First-principles data

1. hydroxylated tetragonal SrTiO$_{3}$(001) (SrO termination, reconstructed) with Sr-Sr bridging OH and lattice OH, after replacing 5.0 OH per nm² with Br, 1.21 nm^2 surface supercell: rev-vdW-DF2//r²SCAN+rVV10 (remark: a rebuilt layer, which a real surface needn't reach) ΔV$_{vac}$ relative to the unmodified surface, referenced to the bulk-like potential in the slab interior 2.19 eV
2. hydroxylated hexagonal La$_{2}$O$_{3}$(0001) (10.0 OH nm⁻²), reaction O-H* + ZrCl4 → O-ZrCl3* + HCl (first ligand exchange), periodic surface cell, 1.20 nm²: r²SCAN+rVV10 (remark: a more strongly bound state lies off this path; other bonds change too) ZPE(adsorbed state before reaction) − ZPE(separated reactants) 0.02 eV
3. Sn in place of one Si atom 4.6 Å below the Si/Ti-terminated C54-TiSi2(131) surface, axes a < b < c: rev-vdW-DF2 Sn z-coordinate relative to the top atoms of the clean slab (positive towards vacuum) -4.53 angstrom, off-centre displacement of the tin atom 0.05 angstrom, minimum Sn–Ti interatomic distance 2.64 angstrom, minimum Sn–Si interatomic distance 2.68 angstrom, AIM atomic charge q_Sn -0.27 e, greatest distance moved by a host atom 0.20 angstrom
4. clean W(110) surface, Al atom (bonded to 3 C, and to 3 W of the surface) of intact adsorbed AlEt3, θ = 0.88 nm⁻²: r²SCAN ΔSCF on r²SCAN+rVV10 geometries (remark: not checked against measurements; at best metastable, as a reacted form is lower) core-level Al 2p3/2 binding-energy shift (relative to Al bonded to 3 C in gaseous AlEt3, after adding the adsorbate-free surface's work function) -1.62 eV, initial-state part of the Al 2p3/2 shift (relative to Al bonded to 3 C in gaseous AlEt3, after adding the adsorbate-free surface's work function) 1.19 eV, final-state (screening) part of the Al 2p3/2 shift (relative to Al bonded to 3 C in gaseous AlEt3, after adding the adsorbate-free surface's work function) -2.81 eV
5. titanium trialuminide (I4/mmm), tI8 D0₂₂, stretched along [110] under uniaxial stress: r²SCAN (remark: this method missed its lab check; run without spin, though a magnetic state lies lower at the highest stress) ideal tensile strength (first maximum of the true stress) 21.1 GPa, ideal strength to Young's modulus ratio 0.075
6. baddeleyite-type hafnia, In$_\text{Hf}$–Nb$_\text{Hf}$ pair, spin-polarized, total moment 0 μB at charge state 0 and 1 μB at charge state -1: HISS + one-dimensional multiphonon theory with HSE06 coupling (remark: such values missed their lab check badly, and real capture can be far faster) electron capture cross-section σ$_{n}$ at 300 K via direct multiphonon emission, defect charge q = 0 before capture 2.6e-17 cm²
7. the reaction SiH* → H* + Si* on Pt(111): non-spin-polarized r²SCAN+rVV10//rev-vdW-DF2 in VASP (remark: the same calculation in rev-vdW-DF2 missed its lab check; these minima needn't be the lowest) E$_{a}$ (forward, from the last local minimum before the TS) 0.838 eV, reverse barrier height measured from the first local minimum past the saddle point 0.675 eV
8. α-cristobalite SiO$_{2}$(101) surface with 4.9 single silanol groups per nm², C atom (in C5HCuF6O2; bonded to O and 2 C; one of 2 alike) of the adsorbed product of the step O-H* + Cu(hfac)2 → O-Cu(hfac)* + Hhfac, θ = 0.61 nm⁻²: r²SCAN on r²SCAN+rVV10 geometries (remark: the product may have lower forms) ground-state Bader charge of C 0.77 e